Computed values

DFT-PBEsol run on Al₁₀Ni₃Rh₂ [#123], neutral Ni-on-Rh antisite defect, pure-element reservoirs, 30-atom supercell finished: formation energy E_f = 0.90 eV
WC run on Ge₅N₈Si [#6], neutral Cu in an interstitial position, pure-element reservoirs, 28-atom supercell (remark: doubtful: it includes the strain energy of another functional's geometry) finished: formation energy E_f = 3.16 eV
vdW-DF2 run on 1T-HfS2 [P-3m1], neutral S interstitial, under -3% of biaxial strain in the (0001) plane, 27-atom cell, Hf-rich (remark: doubtful: it includes the strain energy of another functional's geometry) finished: formation energy E_f = 6.15 eV
optB88-vdW run on IrPt [R-3m], neutral Pt vacancy, 32-atom cell, Pt-rich (remark: doubtful: it includes the strain energy of another functional's geometry) finished: formation energy E_f = 0.51 eV
rev-vdW-DF2 run on NbWTe4 [P-6m2], neutral Nb vacancy, 24-atom cell, from the pure elements finished: formation energy E_f = 2.48 eV
DFT-r2SCAN run on Si₂TiV [#47], neutral vacancy on the Ti sublattice, pure-element reservoirs, 32-atom supercell finished: formation energy E_f = 2.18 eV
DFT-PBE run on Al₄InP₅ [#8], neutral vacancy on the Al sublattice (site 2 of 4), pure-element reservoirs, 30-atom supercell (remark: doubtful) finished: formation energy E_f = 5.03 eV
DFT-PBE run on Ge₆SiSn₃ [#8], neutral Li in an interstitial position, pure-element reservoirs, 30-atom supercell finished: formation energy E_f = -0.05 eV
vdW-DF-C09 run on GeBiSbS4 [R3m], neutral Sb-on-Ge antisite, 28-atom cell, from the pure elements (remark: doubtful: it includes the strain energy of another functional's geometry) finished: formation energy E_f = 0.29 eV
DFT-PBEsol run on AlBBaF₂O₃ [#190], neutral vacancy on the Al sublattice, pure-element reservoirs, 48-atom supercell finished: formation energy E_f = 12.51 eV
revPBE+D3(BJ) run on Bi₂SbTe₃ [#156], neutral vacancy on the Te sublattice (site 3 of 6), pure-element reservoirs, 36-atom supercell (remark: doubtful: it includes the strain energy of another functional's geometry) finished: formation energy E_f = 2.22 eV
DFT-PBEsol run on Pt6InSb [P4/mmm], neutral Sb vacancy, 32-atom cell, from the pure elements (remark: doubtful: it includes the strain energy of another functional's geometry) finished: formation energy E_f = 2.82 eV
DFT-PBEsol run on anti-La2O3-type Mg₃Sb₂, neutral F in an interstitial position, supercell of 30 atoms, under magnesium-rich conditions finished: formation energy E_f = -3.43 eV
PBE+D3(BJ) run on As₂AuBaIn [#156], neutral vacancy on the Ba sublattice, pure-element reservoirs, 30-atom supercell (remark: doubtful: it includes the strain energy of another functional's geometry) finished: formation energy E_f = 3.53 eV
rev-vdW-DF2 run on AlGa₂InS₆ [#146], neutral Li in an interstitial position, pure-element reservoirs, 30-atom supercell (remark: doubtful: it includes the strain energy of another functional's geometry) finished: formation energy E_f = -0.93 eV
RPBE run on SnGe3Se2Te2 [Pm], neutral Sn-on-Te antisite (6-fold site), 32-atom cell, from the pure elements (remark: doubtful: it includes the strain energy of another functional's geometry) finished: formation energy E_f = 1.44 eV
DFT-r2SCAN run on Mg3Zn5O8 [Imm2], neutral Zn-on-Mg antisite (site 2 of 3), 32-atom cell, from the pure elements finished: formation energy E_f = 2.55 eV
PET-OMAD-S (machine-learned potential) run on C₆Hf₅Zr [#12], neutral vacancy on the C sublattice (next to 4 Hf and 2 Zr), pure-element reservoirs, 24-atom supercell finished: formation energy E_f = 1.49 eV
DFT-PBE run on Ge₄Si₃Sn [#8], neutral vacancy on the Sn sublattice, pure-element reservoirs, 32-atom supercell (remark: doubtful) finished: formation energy E_f = 1.79 eV
PET-OMat-S (machine-learned potential) run on 3C-SiC [F-43m], neutral Si vacancy, 54-atom cell, C-rich finished: formation energy E_f = 7.08 eV
DFT-r2SCAN run on N₈Si₃Zr₃ [#146], neutral N interstitial, pure-element reservoirs, 28-atom supercell finished: formation energy E_f = 2.94 eV
DFT-PBE run on Pt [I4/mmm], neutral C interstitial, under -1% of biaxial strain in the (001) plane, 27-atom cell, from the pure elements (remark: doubtful) finished: formation energy E_f = 2.08 eV
DFT-PBE run on Al₄AsP₃ [#215], neutral As interstitial, pure-element reservoirs, 32-atom supercell (remark: doubtful: it includes the strain energy of another functional's geometry) finished: formation energy E_f = 3.86 eV
LAK run on Mo₃N₅W₂ [#187], neutral vacancy on the N sublattice (next to 6 Mo), pure-element reservoirs, 40-atom supercell (remark: doubtful: it includes the strain energy of another functional's geometry) finished: formation energy E_f = -0.13 eV